Computed values

| crystal | symmetry | case | functional | remark | result |
|---|---|---|---|---|---|
| W3S4Te2 | Cm | - | rev-vdW-DF2 | - | hole eff. mass (directional harmonic avg.) 0.824 m_0 |
| Ga4AgCu3Pt8 | Immm | - | PET-OMAD-S (machine-learned potential) | - | ΔEf -0.5 eV atom⁻¹ |
| Cu2Pt9Fe | P4/mmm | neutral iron antisite on the copper site, simulation box of 48 atoms | r2SCAN | not the ground state | average outward displacement of the defect's nearest neighbors -0.004 Å; largest displacement of a host atom 0.023 Å |
| MnSO4 | Cmcm | - | BLYP+U | - | theoretical bandgap 3.7 eV |
| VSe2 | Cmce | two-dimensional crystal, layer count 2 | v2-sregTM | - | largest on-site spin moment 1.028 Bohr magnetons |
| HfCu2BaSe4 | I222 | (001) facet, 8.5 Å thin film | HSE06 | - | average nearest-neighbor distance 2.476 Å; separation of the film's two opposite outermost atomic planes 7.687 Å; min. internuclear distance 2.301 Å |
| GaIrZr4 | I422 | (100) facet, 16.5 Å thin film | PBEsol | - | DOS within ~0.2 eV of EF 1.037 states/eV per atom |
| PtCa2O4 | Pbam | (100) facet, 8.6 Å thin film | r2SCAN | - | surface energy 2.0 J/m² |
| CsScCdBr6 | P312 | (11-20) surface, 7.0 Å film | r2SCAN | doubtful: it includes the strain energy of another functional's geometry | surface energy 0.1 J/m² |
| Ta2Se | P4/nmm | substitutional cadmium on the tantalum site (13-fold site), 1-in-16 replacement | rVV10 | - | DOS within ~0.4 eV of EF 0.483 states/eV per atom |
| ordered Sn0.875Si0.125 | P-4m2 | - | HSE06 | - | theoretical bandgap 0.0 eV |
| Nb3B4 | C2/m | substitutional chlorine on the boron site (9-fold site), 1-in-20 replacement | r2SCAN | - | lattice constant a 4.584 Å; unit-cell parameter b 14.39 Å; cell parameter along the c axis 3.176 Å; average of the 2 shortest interatomic distances from the doping site 2.280 Å; per-atom volume change ΔV/V0 3.228 % |